Computed values

Compound & Space group & System & Functional & Remark & Result \\
\hline
rhombohedral dibarium nitride (Ba2N) & R-3m, rhombohedral & (10-11) facet, 6.7 Å thick film & r2SCAN & - & mean nearest-neighbour (NN) spacing 2.575 Å; slab thickness d between the centres of the outermost atoms 4.765 Å; minimum interatomic distance 2.566 Å \\
rhombohedral Al3B4N7 & R3m, rhombohedral & C dopant on a N site (CN) (site 2 of 7), 14.3% C doping & PBEsol & - & computed energy gap between occupied and unoccupied states 0.000 eV \\
Cd5S2Se3 & I-4m2 & neutral Cd vacancy (next to 4 S), 30-atom cell & vdW-DF2 & - & computed widest gap in the density of states around EF 0.945 eV; computed energy gap between occupied and unoccupied states 0.000 eV \\
monoclinic Bi5SbSe3Te6 & Cm, monoclinic & 2D form, 2-layer slab & r2SCAN+D4 & doubtful & ionization energy 5.47 eV \\
Bi2Sb2S3Te3 & Pm & sheet, 1 layer & r2SCAN+D3(BJ)+SOC & - & energy of cleavage 0.29 J m-2 \\
HfTiCu & I4mm & (110) surface, 6.4 Å film & HSE06 & - & work function 3.92 eV \\
hexagonal molybdenum mononitride (MoN) & P63/mmc, hexagonal & Ga dopant on a Mo site (GaMo) (site 1 of 2), 1 out of 16 & PBEsol & - & average DOS within approximately ±0.4 eV of the Fermi level 0.388 states/eV per atom \\
tetragonal Ni3Ta2 (100) & P4/nmm, tetragonal & 4.7 Å thick film & HSEsol & doubtful: it includes the strain energy of another functional's geometry & surface energy per unit area 3.39 J m-2 \\
tetragonal ThNAt & P4/nmm, tetragonal & 2D form, 2-layer slab & rVV10 & - & hole effective mass mh* harmonically averaged over directions 0.351 m₀ \\
tetragonal Al3Ga2Sb5 (100) & I-4m2, tetragonal & 6.5 Å thick film & HSE06 & - & mean nearest-neighbour (NN) spacing 2.656 Å; slab thickness d between the centres of the outermost atoms 4.872 Å; minimum interatomic distance 2.643 Å \\
Ti3TaAl2C2 & P3m1 & - & HSE06 & - & average DOS within approximately ±0.4 eV of the Fermi level 0.264 states/eV per atom \\
rhombohedral In2Au4Sb (11-20) & R-3m, rhombohedral & 3.6 Å thick film & HSE12 & doubtful: it includes the strain energy of another functional's geometry & surface energy per unit area 0.49 J m-2 \\